Crystal & Symmetry & System & Functional & Remark & Result \\
\hline
Hf2Co6B & P4/mmm & neutral boron-site vacancy, 36-atom cell & DFT (r2SCAN) & - & average outward movement of the atoms coordinating the defect site -0.076 Å; maximum host-atom displacement 0.086 Å \\
Mg5CuO6 & C2/m & Au substituting for Cu, 1 in 4 & DFT (r2SCAN) & - & substitutional energy 3.05 eV \\
Y3CoTe(110) surface & P21/m & 10.4 Å film & DFT (LDA) & doubtful: it includes the strain energy of another functional's geometry & surface formation energy 1.30 J m-2 \\
hexagonal LaH3O3 & P63/m & - & hybrid DFT (HSE06) & - & calculated Eg (direct) 5.371 eV \\